Within HSE06+BSE, LuAlWO6 in P312 (remark: doubtful) is found to have a binding energy of the first direct exciton of 0.783 eV, an energy of the first bright exciton of 3.807 eV and an index of refraction n at a wavelength of 589 nm accounting for electron-hole attraction of 2.247.
Within r2SCAN meta-GGA, Ni2Cd3 in P-3m1 is found to have a volume of 17.2 Å³/atom.
CdZn4S2Te3 in R3m (+1.6% biaxial strain in the (10-10) plane, other dimensions held) was studied in Stillinger-Weber (force field), where its strain energy per atom equals 6.486 meV per atom and its ⟨σ∥⟩ (tension positive) equals 2.421 GPa.
Within rev-vdW-DF2, Ca6SnSe2S6 in Fm-3m is found to have a lowest zone-center optical phonon frequency (negative if imaginary) of 88.02 cm-1.
Rb3Sc3Te4Se2 in C2/m was studied in DFT (PBEsol) (remark: doubtful), where its me* equals 0.62 m_0.
BaPbTi2O6 in Pmm2 was studied in DFT (PBEsol) (remark: without LO-TO splitting), where its highest phonon wavenumber at q = 0 (without LO–TO splitting) equals 677 cm-1.
Within WC, MnRu2Bi in Fm-3m is found to have a calculated Eg of 0.00 eV.
Within DFT (PBEsol), Zr2Cr3Ir in R-3m is found to have a formation energy of -0.30 eV/atom.
Within DFT (PBEsol), Pb5Sn3 in R3m is found to have a lowest zone-center optical phonon frequency (negative if imaginary) of 15.82 cm-1.
V4ZnC2P in P-6m2 (on the lattice of V4AlC2P) was studied in DFT (PBEsol), where its density of states within about 0.2 eV of the Fermi energy equals 0.461 states/eV per atom.
Within DFT (PBEsol), InAl3P3Sb in Pmm2 (-1.5% biaxial strain in the (001) plane) is found to have a strain energy per atom of 3.688 meV per atom and a ⟨σ∥⟩ (tension positive) of -1.624 GPa.
Cs2CaCdBi2 in P-4m2 was studied in DFT (PBEsol), where its C33 equals 25.56 GPa, its C44 equals 5.43 GPa, its longitudinal sound speed in the polycrystalline material equals 2.272 km/s, its polycrystalline transverse sound velocity equals 1.254 km/s and its ΘD (elastic) equals 121.9 K.